Simulation summary

* orthorhombic titanium disilicide [Cmcm, orthorhombic], diffusion of interstitial Ar, on the way Ar takes a site of Si and pushes that atom out, at the highest saddle for diffusion in three dimensions, Ar next to 3 Ti and 4 Si, host Si displaced off the lattice sites: r2SCAN Ar LVM energy (lowest of 3 modes, fixed host) 37 meV, ħω_2 of Ar in the frozen host (ω1 ≤ ω2 ≤ ω3) 40 meV, highest vibrational mode energy ħω of Ar (host atoms fixed) 48 meV
* cubic platinum [Fm-3m, cubic], diffusion of interstitial Ar, at rest Ar takes a site of Pt and pushes that atom out, at the highest saddle for diffusion in three dimensions, Ar next to 4 Pt: r2SCAN (remark: run without spin, though r2SCAN would give the crystal moments) lower local-mode energy ħω_⊥ of argon transverse to the path (frozen host) 27 meV, upper local-mode energy ħω_⊥ of argon transverse to the path (frozen host) 43 meV
* orthorhombic rhodium silicide [Pnma, orthorhombic], Ar bound to the Rh vacancy, Ar next to 3 Rh and 5 Si, host Si displaced off the lattice sites: r2SCAN Ar LVM energy (lowest of 3 modes, fixed host) 25 meV, ħω_2 of Ar in the frozen host (ω1 ≤ ω2 ≤ ω3) 25 meV, highest vibrational mode energy ħω of Ar (host atoms fixed) 34 meV